When the reaction ZrCp2Cl2* + Al(CH3)2* → ZrCp2Cl* + Al(CH3)2Cl* on Al-terminated D023-ZrAl3(110) is calculated with rev-vdW-DF2 (remark: this method missed its lab check; only an estimate, as no saddle converged), the activation energy Ea (reference: reactants adsorbed separately) is 0.53 eV.